1. PbSn3As4 [Cmmm]: r²SCAN density 7.35 g/cm³, cohesive energy 3.06 eV/atom, states at Fermi level 0.31 per eV per atom
2. BaNiO2 [Cmcm], temperature: 600, bands: hse06, carriers: holes, doping: 19: strained cells' stresses (r²SCAN+U) longitudinal modulus, as AMSET was given it 126 GPa
3. Tl3BiO3 [P213], (100) surface: r²SCAN (remark: perhaps lowered by a distortion) surface energy 0.2 J/m²
4. Ir3Ga3Ge4(111) slab [Im-3m]: r²SCAN work function 4.5 eV
5. K2Cu3S2F [R-3m]: r²SCAN+rVV10 net moment 0.0 μB per atom
6. P2Te2S [R-3m]: HSE06+D3 theoretical band gap 0.6 eV
7. PbLaCoRuO6 [Pc]: HSE theoretical band gap 1.7 eV
8. LiMnCuAl [F-43m]: r²SCAN net moment 1.0 μB per atom